Task: estimate the HSE06+D3 result for orthorhombic AlO3Sm (Pnma) (remark: 4f levels left out).
Answer: computed least direct gap 6.24 eV